Within DFT-r2SCAN, a Ga atom (bonded to 4 O at 1.81 to 1.86 Å) in amorphous In-Ga-Zn oxide (In:Ga:Zn = 2:2:1) (defect-free, quenched sample 1) (remark: such values missed their lab check; a learned potential made the glass; the sign means little, as η is near 1) is found to have a ⁷¹Ga C_Q of 18.2 MHz and a η (EFG) of 0.98.

A Ga atom (bonded to 4 O; 2.84 Å from the defect) at an O vacancy holding one H (charge -1; as H on metal; the missing O was bonded to 2 In and 2 Zn; nearest metals In at 1.7 Å, Zn at 1.9 Å, Zn at 2.0 Å, Zn at 2.6 Å and Zn at 3.3 Å) in amorphous In-Ga-Zn oxide (In:Ga:Zn = 1:1:2) was studied in DFT-r2SCAN (remark: such values missed their lab check; a learned potential made the glass; it may ionize in a larger cell; metals trap two of the electrons, and in HSE06 such forms are almost never as stable as charge +1; includes a lasting rearrangement of the glass), where its ⁷¹Ga C_Q equals -20.9 MHz and its η (EFG) equals 0.54.

Within LAK on r²SCAN geometries, a Ga atom (bonded to 4 O; 3.37 Å from the defect) at interstitial H (charge -1; as H on metal; nearest metals Ga at 1.5 Å, Ga at 2.9 Å, Ga at 2.9 Å, Ga at 3.0 Å and Ga at 3.0 Å) in Ga₂O₃ in the amorphous state (remark: such values missed their lab check; a learned potential made the glass; usually not the lowest form at this charge; includes a lasting rearrangement of the glass) is found to have a ⁷¹Ga C_Q of -21.7 MHz.

A Ga atom (bonded to 4 O at 1.83 to 1.93 Å) in InGaZnO₄ in the amorphous state (melt-quench model no. 4, without defects) was studied in r²SCAN with semicore states (remark: such values missed their lab check; a learned potential made the glass), where its ⁷¹Ga C_Q equals 21.2 MHz.

Within r²SCAN with semicore states, a Ga atom (bonded to 4 O at 1.82 to 1.87 Å) in amorphous In-Ga oxide (In:Ga = 1:1) (defect-free, quenched sample 1) (remark: such values missed their lab check; a learned potential made the glass) is found to have a ⁷¹Ga C_Q of 19.8 MHz.

Within DFT-r2SCAN, a Ga atom (bonded to 4 O; 3.77 Å from the defect) at an O vacancy (charge 0; the missing O was bonded to 1 In and 2 Ga; nearest metals Ga at 1.4 Å, Ga at 1.7 Å, In at 2.3 Å, Ga at 3.5 Å and Zn at 3.6 Å) in amorphous indium gallium zinc oxide with an atomic ratio of In:Ga:Zn = 2:3:1 (remark: such values missed their lab check; a learned potential made the glass) is found to have a ⁷¹Ga C_Q of -8.8 MHz and a η (EFG) of 0.65.

Within HSE06 on r²SCAN geometries, a Ga atom (with a share of the trapped electrons; neighbours O at 1.90, 1.99, 2.00 and 2.20 Å; nearest metal Zn at 2.45 Å; 2.6 Å from the defect) at interstitial H (charge -1; as a hydroxyl; nearest metals Ga at 2.5 Å, Ga at 2.6 Å, Ga at 2.6 Å, Ga at 2.6 Å and In at 2.6 Å) in amorphous indium gallium zinc oxide with an atomic ratio of In:Ga:Zn = 1:2:1 (remark: such values missed their lab check; a learned potential made the glass; metals trap two of the electrons, and in HSE06 such forms are almost never as stable as charge +1) is found to have a ⁷¹Ga C_Q of -23.3 MHz and a η (EFG) of 0.29.

A Ga atom (bonded to 4 O; 3.13 Å from the defect) at interstitial H (charge -1; as H on metal; nearest metals Ga at 1.6 Å, In at 2.4 Å, Zn at 2.9 Å, Ga at 2.9 Å and Ga at 3.0 Å) in amorphous indium gallium zinc oxide with an atomic ratio of In:Ga:Zn = 1:3:6 was studied in LAK on r²SCAN geometries (remark: such values missed their lab check; a learned potential made the glass; usually not the lowest form at this charge), where its ⁷¹Ga C_Q equals 22.5 MHz.

A Ga atom (bonded to 5 O; 3.44 Å from the defect) at an O vacancy (charge 0; the missing O was bonded to 4 Ga; nearest metals Ga at 1.3 Å, Ga at 1.6 Å, Ga at 2.3 Å, Ga at 2.3 Å and Ga at 3.4 Å) in a-In-Ga-O (cation ratio In:Ga = 1:5) was studied in LAK on r²SCAN geometries (remark: such values missed their lab check; a learned potential made the glass), where its ⁷¹Ga C_Q equals 12.5 MHz.

A Ga atom (bonded to 4 O; 3.97 Å from the defect) at an O vacancy holding two H (charge +2; as one H on metal and a hydroxyl; the missing O was bonded to 2 Ga and 1 Zn; nearest metals Ga at 1.7 Å, Ga at 2.1 Å, Zn at 2.2 Å, Zn at 3.3 Å and Zn at 3.5 Å) in a-Ga-Zn-O (cation ratio Ga:Zn = 1:1) was studied in HSE06 on r²SCAN geometries (remark: such values missed their lab check; a learned potential made the glass), where its ⁷¹Ga C_Q equals 15.2 MHz.

Within LAK on r²SCAN geometries, a Ga atom (bonded to 6 O at 1.92 to 2.07 Å) in amorphous indium gallium zinc oxide with an atomic ratio of In:Ga:Zn = 1:4:1 (melt-quench model no. 1, without defects) (remark: such values missed their lab check; a learned potential made the glass) is found to have a ⁷¹Ga C_Q of -9.5 MHz.

Within DFT-r2SCAN, a Ga atom (bonded to 4 O; 2.59 Å from the defect) at interstitial H (charge -1; as H on metal; nearest metals Ga at 1.6 Å, Ga at 1.9 Å, Ga at 2.6 Å, Zn at 2.7 Å and Zn at 3.2 Å) in a-Ga-Zn-O (cation ratio Ga:Zn = 2:1) (remark: such values missed their lab check; a learned potential made the glass; usually not the lowest form at this charge) is found to have a ⁷¹Ga C_Q of -13.3 MHz and a η (EFG) of 0.37.

A Ga atom (bonded to 4 O; 2.45 Å from the defect) at interstitial H (charge -1; as a hydroxyl; nearest metals Zn at 2.3 Å, Ga at 2.5 Å, Ga at 2.5 Å, Zn at 2.6 Å and Zn at 2.8 Å) in amorphous indium gallium zinc oxide with an atomic ratio of In:Ga:Zn = 2:1:2 was studied in HSE06 on r²SCAN geometries (remark: such values missed their lab check; a learned potential made the glass; metals trap two of the electrons, and in HSE06 such forms are almost never as stable as charge +1), where its ⁷¹Ga C_Q equals 13.3 MHz.

A Ga atom (bonded to 4 O; 2.43 Å from the defect) at interstitial H (charge -1; as a hydroxyl; nearest metals Ga at 2.4 Å, Zn at 2.5 Å, Ga at 2.8 Å, Ga at 2.9 Å and In at 3.0 Å) in amorphous In-Ga-Zn oxide (In:Ga:Zn = 4:2:3) was studied in DFT-r2SCAN (remark: such values missed their lab check; a learned potential made the glass; it may ionize in a larger cell; metals trap two of the electrons, and in HSE06 such forms are almost never as stable as charge +1; includes a lasting rearrangement of the glass), where its ⁷¹Ga C_Q equals 8.6 MHz and its η (EFG) equals 0.50.

A Ga atom (bonded to 4 O; 2.41 Å from the defect) at interstitial H (charge -1; as a hydroxyl; nearest metals Ga at 2.4 Å, Ga at 2.5 Å, Zn at 2.6 Å, Zn at 2.7 Å and In at 2.8 Å) in amorphous indium gallium zinc oxide with an atomic ratio of In:Ga:Zn = 1:3:2 was studied in HSE06 on r²SCAN geometries (remark: such values missed their lab check; a learned potential made the glass; metals trap two of the electrons, and in HSE06 such forms are almost never as stable as charge +1), where its ⁷¹Ga C_Q equals -5.9 MHz.

A Ga atom (bonded to 5 O; 2.75 Å from the defect) at interstitial H (charge +1; as a hydroxyl; nearest metals Zn at 2.3 Å, In at 2.3 Å, Zn at 2.4 Å, Ga at 2.7 Å and Zn at 3.0 Å) in amorphous In-Ga-Zn oxide (In:Ga:Zn = 2:1:3) was studied in HSE06 on r²SCAN geometries (remark: such values missed their lab check; a learned potential made the glass), where its ⁷¹Ga C_Q equals -21.6 MHz.